Simulation summary

reaction MoCp(CO)2(NO)(g) + 5 H2O2(g) → Mo(s) + 6 CO2(g) + CO(g) + 15/2 H2(g) + 1/2 N2(g) / optB88-vdW//rev-vdW-DF2 (remark: this method missed its lab check, putting depositions too far uphill) / electronic energy change of the reaction, ΔE -13.76 eV / Gibbs free energy change at 200 °C for gaseous reactants and products each at 1 bar -20.35 eV / Gibbs free energy change at 300 °C for gaseous reactants and products each at 1 bar -21.42 eV / Gibbs free energy change at 400 °C for gaseous reactants and products each at 1 bar -22.49 eV